Calculated properties

## cubic InAs in F-43m, No. 216, Tl substituting for In at the (111) coherent twin boundary, a rotation twin, charge 0
HSE06 on r2SCAN geometries results
remark: not checked against measurements
ΔE_seg (site adjacent to the fault plane, nearest position, negative = segregation favored): -0.002 eV

## methyl-terminated amorphous SiO2 with residual OH (2.8 Si-CH3 and 1.4 OH per nm²), a model of SiOCH, reaction aniline → NHPh* + H* (by N-H scission, opening one of the surface's Si-O bonds), 1.45 nm² cell, gas at 10 Pa
transition-state theory on HSE06-D3(BJ)//r2SCAN+rVV10 results
remark: r2SCAN+rVV10 missed its lab check on sticking probabilities; one patch of a glass that a learned potential made; the slab may have a lower form
kB T² d ln k/dT for the reaction from the adsorbed state at 250 °C: 1.39 eV
log k (base 10, k in s⁻¹) for the surface reaction from the adsorbed state at 250 °C: -1.2
log10 of the back-reaction rate constant in s⁻¹ at 250 °C: 2.9
log10 of the forward rate per site in s⁻¹ at 250 °C, ignoring the reverse reaction: -5.4

## Sn-for-Si substitution in a freestanding monolayer of WSi2N4
rev-vdW-DF2 results
remark: such values missed their lab check
E(0/1-) - E_VBM: 0.58 eV
E_CBM - E(0/1-): 1.50 eV
ε(0/-1) − E_vac: -4.77 eV

## an isolated pair of neutral Ar and Hg atoms, lowest electronic state found, the interaction energy over the bare nuclei's repulsion
scalar-relativistic r2SCAN results
remark: not checked against measurements
screening function at an interatomic distance of 2.2 Å: 0.000249
screening function at an interatomic distance of 2.4 Å: 0.000143
screening function at an interatomic distance of 2.6 Å: 8.06e-05
screening function at an interatomic distance of 2.8 Å: 4.33e-05
screening function at an interatomic distance of 3 Å: 2.16e-05
screening function at an interatomic distance of 3.25 Å: 7.37e-06

## hydroxylated monoclinic ZrO2(-111) (4.5 bridging OH per nm²) with adsorbed H2O2, coverage 0.75 per nm², intact
r2SCAN+rVV10 results
remark: at best metastable, as a reacted form is lower in r2SCAN+rVV10; a bond of the surface opens
net QTAIM charge of the adsorbate: -0.05 e
vacuum energy level shift on adsorption: 0.34 eV

## PH3 adsorbed at the a-Si3N4 surface with 4.3 nm⁻² NH2 and 4.3 nm⁻² NH, coverage 0.86 per nm², intact
r2SCAN+rVV10 results
remark: one small patch, and a learned potential made the glass; the surface is metastable, as it has a lower form
net QTAIM charge of the adsorbate: -0.01 e
vacuum energy level shift on adsorption: 0.14 eV

## gaseous RuCp(dmpd)⁺, doublet, cation of: (cyclopentadienyl)(2,4-dimethylpentadienyl)ruthenium
ωB97X-D3(BJ) results
length of the shortest bond between central Ru and ligand C: 2.175 angstrom
maximum centre-to-ligand Ru–C distance: 2.243 angstrom
Cp-Ru-dmpd angle: 164 degrees

## reactant-complex minimum on the gas-phase potential energy surface for the addition WOF4 + SiH2Cl2 → W(SiH2ClO)ClF4, singlet
PBE0-D3(BJ)//ωB97X-D3(BJ) results
remark: not checked against measurements
H_rel (298 K, separated reactants as zero): -24.5 kJ/mol

## low-density amorphous InGaZnO4 (4.75 g/cm³), Zn atom (bonded to 3 O; 3.64 Å from the defect) at an O vacancy (charge 0; the missing O was bonded to 1 In and 1 Ga; nearest metals In at 1.6 Å, Ga at 1.6 Å, In at 3.2 Å, Zn at 3.6 Å and Ga at 3.8 Å)
LAK on r2SCAN geometries results
remark: such values missed their lab check; a learned potential made the glass
C_Q(⁶⁷Zn): 51.5 MHz

## β-SiC, P_i migration, path: the lowest for long-range travel, charge +1
DFT-HSE06 results
remark: a change of spin could lower the barrier; a rival form or path lies close; not checked against measurements
lowest eigenvalue of the saddle-point elastic dipole tensor relative to the orientation-averaged ground state (positive for lattice expansion): -19.6 eV
middle principal value of the elastic dipole difference between the transition state and the orientational average of the ground state, positive for expansion: -13.9 eV
maximum eigenvalue of the elastic dipole difference P_saddle − ⟨Pgs⟩, with ⟨ ⟩ the average over orientations (positive = expansive): 7.6 eV

## one Re atom on unsupported monolayer 1H-MoS2 with a 21.8° tilt boundary of pentagon-heptagon pairs, S-S bonded
HSE06+rVV10 on r2SCAN+rVV10 geometries results
remark: the same calculation in r2SCAN+rVV10 missed its lab check; a second code binds it more weakly
−ΔE_ads at the most stable site, relative to the free atom: 8.50 eV

## gaseous TiCl3(OMe), name: trichloro(methoxo)titanium
CCSD(T)//ωB97X-D3(BJ) results
remark: not checked against measurements
vertical ionization potential: 11.26 eV
adiabatic ionisation energy: 10.79 eV
VEA: 1.37 eV

## O2 adsorption on clean P4_2/mnm TiO2(110), coverage 0.87 per nm², intact
RPBE-D3//r2SCAN+rVV10 results
remark: not checked against measurements; depends on the slab's thickness
adsorption energy, negative when adsorption is favourable: -0.11 eV

## the aqueous cleavage of the Si-Cl bond of Si(OSiH3)3-Cl (a cluster model of SiO2 with leftover Cl) by HF2⁻, 3 further explicit waters, etchant at 1 mol/L, associative path
ωB97M-V/C-PCM//B3LYP-D4 results
remark: this method missed its lab check; the change with temperature is unreliable
log10 of the pseudo-first-order Eyring rate constant per bond in s⁻¹ at 80 °C and 1 mol/L etchant: 4.8

## cubic In2O3, Ge_In, S6-symmetric In site, charge +1, no free-carrier scattering, 1e20 defects/cm³
PBEsol (partly with r2SCAN force constants) + T-matrix and Boltzmann transport results
remark: the same calculation in r2SCAN missed its lab check on dopants that give free carriers
κL (300 K, defect mass perturbation only): 12.6 W/m·K

## the aqueous cleavage of the Si-O bond of Si(C3H7)(OH)2-OSiH3 (a cluster model of a low-k film or a silane's monolayer) by HF2⁻, 3 further explicit waters, etchant at 1 mol/L, associative path
LC-ωPBE-D3(BJ)/SMD//B3LYP-D4 results
remark: this method missed its lab check
ΔG of the reactant complex vs. separated reactants (25 °C): 18.5 kJ/mol
ΔG_TS1 relative to the sum of the isolated reactants (Si–F bond making, T = 25 °C): 71.4 kJ/mol
ΔG(INT) vs. separated reactants (adduct, 25 °C): 55.4 kJ/mol
Gibbs free energy of TS2 (Si–O bond cleavage with H transfer) relative to the separated reactants at 25 °C: 66.1 kJ/mol
ΔG of the product complex vs. separated reactants (25 °C): 26.2 kJ/mol

## YB4 in P4/mbm, r2SCAN structure
DFT-r2SCAN results
⟨vF⟩: 7.03 ×10⁵ m/s

## Ru(chd)(CO)2 adsorbed on Ru(10-15), chd: 1,3-cyclohexadiene
rev-vdW-DF2 results
remark: this method missed its lab check; some starts fell apart, so it may be short-lived
ΔE_form (ref. Ru(s), CH4(g), H2O(g), H2(g)): 5.64 eV

## amorphous In-Ga-Zn oxide (In:Ga:Zn = 3:1:2), O atom (bonded to 1 In and 2 Zn at 1.90 to 2.16 Å), defect-free, quenched sample 4
LAK on r2SCAN geometries results
remark: such values missed their lab check; a learned potential made the glass
¹⁷O quadrupole coupling C_Q (eQV_zz/h): 2.85 MHz

## pristine TiN(100), surface Ti atom (bonded to 5 N, and to N of the adsorbate; 0.1 Å below the adsorbate-free surface's top heavy atom) beside intact adsorbed Zr(NMe2)4, coverage 0.86 per nm²
r2SCAN ΔSCF on r2SCAN+rVV10 geometries results
remark: its lab check passed, but had no case like this; its calibration, in a metal, may not carry over
Ti 2p3/2 binding energy (referenced to the Fermi level, calibrated to one measured line): 454.64 eV

## the aqueous reaction Si(OH)2(NH2)(OSiH3) + H3PO4 → Si(OH)2(NH2)(OP(O)(OH)2) + SiH3(OH), undissociated molecules at 1 mol/L in pure water, no explicit solvent
PBE0-D3(BJ)/SMD//B3LYP-D4 results
remark: checked against only a few measurements
reaction Gibbs energy ΔrG at 25 °C: -4.2 kJ/mol

## gas-phase ion-pair formation e⁻ + GaMe3(NH3) → GaMe2(NH3)⁺ + CH3⁻ + e⁻
ωB97M-V//ωB97X-D3(BJ) results
remark: not checked against measurements
reaction threshold energy from thermochemistry at 0 K: 8.17 eV

## YF2 → YF + F (gas phase)
PBE0-D3(BJ)//ωB97X-D3(BJ) results
remark: not checked against measurements
bond cleavage energy at 0 K: 6.37 eV

## hexagonal SrPd5 in P6/mmm, No. 191, (10-10) top surface, current along [0001], single crystal with fully diffuse surfaces
r2SCAN + a Boltzmann size-effect model results
remark: not checked against measurements; its bulk resistivity comes from a calculation that missed its lab check
electrical resistivity as a 5 nm thin film at 295 K: 22.1 micro-ohm cm
electrical resistivity as a 10 nm thin film at 295 K: 19.6 micro-ohm cm
electrical resistivity as a 20 nm thin film at 295 K: 18.3 micro-ohm cm

## gas-phase reaction ZrCl3(SMe) → ZrCl3 + SMe
a collision-limit estimate on ωB97M-V//PBE0-D3(BJ) results
remark: not checked against measurements
log10 of the upper-bound first-order rate constant (s⁻¹) in the high-pressure limit at 200 °C: -19.3
log10 of the upper-bound first-order rate constant (s⁻¹) in the high-pressure limit at 300 °C: -12.8
log10 of the upper-bound first-order rate constant (s⁻¹) in the high-pressure limit at 400 °C: -8.2

## HfO2:Sn (Pca2₁, Sn on 12.5% of cation sites), stress-free, one quasi-random Hf28Sn4O64 cell
HSE06 on r2SCAN+rVV10 geometries results
remark: not checked against measurements
calculated bandgap (counting any defect levels): 5.52 eV

## gas-phase reaction Ga(acac)3 + HF → GaF(acac)2 + Hacac, acac: acetylacetonato
ωB97M-V//PBE0-D3(BJ) results
remark: not checked against measurements
298 K reaction enthalpy: 20.9 kJ/mol
ΔG (298 K, 1 bar): 1 kJ/mol
ΔG (500 K, 1 bar): -14 kJ/mol
ΔG (700 K, 1 bar): -27 kJ/mol

## GaN, Va_Ga, charge -2, spin 1/2, about Cs symmetry, nucleus: Ga with 4 N at 1.95 to 1.96 Å, 3.49 Å from the atom with the most spin
DD-PBE0 on HSE06 geometries results
CQ(⁶⁹Ga): 2.26 MHz
spin-up minus spin-down electron count in the atom's Voronoi cell: -0.001 electrons

## bare Si(100)-p(2×2) surface with asymmetric dimers, one impact of a neutral 50 eV Ar atom, incident along the normal, aimed at a point 0.1 Å from the middle of the widest gap between the top atoms, on a line that passes 2.00 Å from Si 1.4 Å below the top and 0.10 Å from Si 2.7 Å below the top, slab at 0 K, depths below the host's highest atom, negative above it
r2SCAN molecular dynamics results
remark: one trajectory, not a mean
rise in potential energy 651.4 fs into the simulation: 10.14 eV

## native copper oxide modeled as Cu2O(100) with 5.6 bridging OH nm⁻², reaction O-H* + AlMe2(OiPr) → O-AlMe(OiPr)* + CH4 (AlMe2(OiPr) = isopropoxodimethylaluminium), 1.43 nm² cell
optB88-vdW//r2SCAN+rVV10 results
remark: r2SCAN+rVV10 missed its lab check on barriers; includes a rearrangement of the surface
barrier height measured from the adsorbed state: 0.66 eV

## intralayer C interstitial in free-standing monolayer 2H-WS2
DFT-HSE06 results
remark: the same atoms are lower as another defect; a charge between them is left out, and may be lower; an unsure charge correction; such values missed their lab check
E(0/2-) - E_VBM: 2.80 eV
E_CBM - E(0/2-): -0.44 eV
ε(0/-2) − E_vac: -3.32 eV

## amorphous HfO2 on amorphous SiO2, Si atom (bonded to 3 O at 1.66 to 1.70 Å and 1 Hf at 2.86 Å; 1.4 Å from the defect's centre; 0.9 Å into the amorphous SiO2 from the interface) at an O vacancy (charge 0; 0.3 Å into the amorphous HfO2 from the interface) in a stack
DFT-HSE06 results
remark: one small model of the interface
ground-state intrinsic atomic orbital (IAO) charge on the silicon atom: 1.03 e